Calculated properties

Calculations on orthorhombic B2SO6 [Ibam, orthorhombic] with r²SCAN+rVV10 yield a formation energy of -1.97 eV atom⁻¹. With r2SCAN meta-GGA, we obtain for monoclinic Mg(SCN)2 (magnesium thiocyanate) [P2_1/c, monoclinic] a formation energy of -0.25 eV atom⁻¹.